First-principles data

Compound & System & Method & Remark & non-dissociative adsorption energy (negative if bound) [eV] \\
\hline
amorphous SiO$_{2}$ with 4.1 OH/nm² & diethylzinc adsorbed on a full inhibitor layer of (dimethylamino)trimethylsilane (bound by SiMe3(NMe2) + H* → SiC3H9* + C2H7N; 2.8 per nm²), 1.45 nm² cell & optB88-vdW//r2SCAN+rVV10 & not checked against measurements; one patch of a glass that a learned potential made; the slab has a lower form & -0.70 \\